First-principles data

Within RPBE//r2SCAN+rVV10, the reaction Co* + Hhfac(g) → Co(hfac)* + H* (on O) at a top Co atom (originally bonded to 5 O) on (100)-oriented CoO with a clean surface (1.42 nm^2 surface supercell) (remark: not checked against measurements) is found to have a reaction energy of the ligand's uptake of 0.44 eV. The reaction Ba* + F* + HCOOH(g) → Ba(HCOO)* + HF(g) at a top Ba atom (originally bonded to 7 F) on BaF2(111) (1.48 nm² cell) was studied in r2SCAN+rVV10 (remark: not checked against measurements), where its reaction energy of the ligand's uptake equals 0.19 eV. Within HSE06-D3(BJ)//r2SCAN+rVV10, the reaction Sn* + F* + Htfac(g) → Sn(tfac)* + HF(g) (tfac = trifluoroacetylacetonate) at a top Sn atom (originally bonded to 6 F) on SnF4(001) (1.65 nm² cell) (remark: not checked against measurements) is found to have a reaction energy of the ligand's uptake of -0.18 eV. The reaction Ca(CO)* + CO(g) → Ca(CO)2* at a top Ca atom (originally bonded to 7 F) on CaF₂(111) surface (1.52 nm^2 surface supercell) was studied in RPBE//r2SCAN+rVV10 (remark: not checked against measurements; a state may be metastable), where its reaction energy of the ligand's uptake equals 2.86 eV. Within rev-vdW-DF2//r2SCAN+rVV10, the reaction La* + Hacnac(g) → La(acnac)* + H* (on O) (acnac = 4-iminopent-2-en-2-olate) at a top La atom (originally bonded to 6 O) on pristine hexagonal La₂O₃(0001) (1.20 nm^2 surface supercell) (remark: not checked against measurements) is found to have a reaction energy of the ligand's uptake of -1.19 eV. The reaction Zn* + F* + Al(CH3)3(g) → Zn(CH3)* + AlF(CH3)2(g) at a top Zn atom (originally bonded to 5 F) on ZnF₂(101) surface (1.32 nm^2 surface supercell) was studied in HSE06-D3(BJ)//r2SCAN+rVV10 (remark: not checked against measurements), where its reaction energy of the ligand's uptake equals -0.13 eV. The reaction Al(dmae)2* + F* + Hdmae(g) → Al(dmae)3* + HF(g) (dmae = 2-dimethylaminoethoxide) at a top Al atom (originally bonded to 3 F and 3 O) on fluorinated alpha-Al₂O₃(0001), 10.2 F/nm² (reconstructed surface, 1.37 nm² cell) was studied in HSE06-D3(BJ)//r2SCAN+rVV10 (remark: not checked against measurements; the surface has many rebuilt forms, and lower ones may exist), where its reaction energy of the ligand's uptake equals -0.21 eV. The reaction AlCl2* + F* + HCl(g) → AlCl3* + HF(g) at a top Al atom (originally bonded to 6 F) on α-AlF₃(011̄2) at its sixfold-coordinated site (1.92 nm^2 surface supercell) was studied in ωB97M-V//r2SCAN+rVV10 (remark: not checked against measurements; a state may be metastable), where its reaction energy of the ligand's uptake equals 1.23 eV.